transition-state theory on optB88-vdW//r2SCAN+rVV10 run on amorphous SiO2 with 4.1 OH/nm², HfI4 adsorbed on a full inhibitor layer of trimethoxy(propyl)silane (bound by Si(nPr)(OMe)3 + H* → SiC5H13O2* + CH4O; 2.8 per nm²), less one molecule per cell,, 1.45 nm² periodic slab, gas held at 10 Pa (remark: not checked against measurements; one patch of a glass that a learned potential made; the slab has a lower form; with estimated vibrations) finished: log10 of the equilibrium fractional coverage by the intact molecule at 250 °C, ignoring reactions = -0.3